Compound, Case, Theory, Result
water-solvated ScF2(H2O)-OSc(OH)2(H2O), "before any attack on the bond shown by the dash, its lowest tautomer has a proton moved", ωB97M-V/SMD//B3LYP-D4, Sc-O Wiberg bond order (bond to the leaving group) 0.50; intrinsic atomic orbital charge on the central Sc 1.57 e; intrinsic atomic orbital charge on the leaving O -0.85 e; HOMO energy -11.010 eV; LUMO energy (may be a diffuse state) 0.459 eV
TS3 structure on the aqueous-phase pathway for Sc–O scission of Sc(OH)F(H2O)-OSc(OH)2(H2O) (a molecular model of Sc2O3) by the HF2⁻ anion, "3 further explicit waters, etchant at 1 mol/L, a path on which the metal first binds the new group; at this point: Sc-O breaks", ωB97M-V/SMD//B3LYP-D4, Sc-O Wiberg bond order (bond to the leaving group) 0.06; intrinsic atomic orbital charge on the central Sc 1.44 e; intrinsic atomic orbital charge on the leaving O -0.90 e
Sc(OH)2(H2O)-OSc(OH)2(H2O) (Sc2O3 cluster model) + HF + H3O⁺ at TS1 of aqueous Sc-O bond cleavage, "3 further explicit waters, etchant at 1 mol/L, its parts already together, a path on which the metal first binds the new group; at this point: Sc-F forms", ωB97M-V/SMD//B3LYP-D4, Sc-O Wiberg bond order (bond to the leaving group) 0.51; intrinsic atomic orbital charge on the central Sc 1.45 e; intrinsic atomic orbital charge on the leaving O -0.83 e; Sc-F Wiberg bond order (forming bond) 0.09
"1st intermediate of Sc-O cleavage by aq. HF2⁻ (Sc(OH)F(H2O)-OSc(OH)2(H2O), cluster model for Sc2O3)", "3 further explicit waters, etchant at 1 mol/L, a path on which the metal first binds the new group; at this point: with the bond whole and a new group other than water on the metal", ωB97M-V/SMD//B3LYP-D4, Sc-O Wiberg bond order (bond to the leaving group) 0.37; intrinsic atomic orbital charge on the central Sc 1.39 e; intrinsic atomic orbital charge on the leaving O -0.87 e
the intermediate in the aqueous cleavage of the Sc-O bond of Sc(OH)F(H2O)-OSc(OH)2(H2O) (a cluster model of Sc2O3) by F⁻, "3 further explicit waters, etchant at 1 mol/L, a path on which the metal first binds the new group; at this point: with the bond whole and a new group other than water on the metal", ωB97M-V/SMD//B3LYP-D4, Sc-O Wiberg bond order (bond to the leaving group) 0.39; intrinsic atomic orbital charge on the central Sc 1.39 e; intrinsic atomic orbital charge on the leaving O -0.87 e